Ti(CH3)Cl3* → Ti(CH3)Cl2* + Cl* on C49 TiSi2(021) (Si-terminated, a < c < b setting)
functional: rev-vdW-DF2
remark: this method missed its lab check; DFT didn't follow the whole path
activation barrier from the adsorbed reactant: 0.13 eV
energy of the transition state relative to the gas-phase reactant: -0.32 eV

bond scission of adsorbed BHF that gives BH* and F* on molybdenum (321)
functional: RPBE//rev-vdW-DF2
activation barrier from the adsorbed reactant: 0.33 eV